compound & case & theory & remark & hopping barrier to a neighbouring vacant Ir site [eV] \\
\hline
Mo atom occupying an Ir site in amorphous Ir$_{45}$Ta$_{55}$ & averaged over sites & PBEsol on r²SCAN geometries & not checked against measurements; a learned potential made the glass; some hops end in hardly any well; only 2 sites gave a value; sites were chosen for an easy hop of the host's atom & 0.82 \\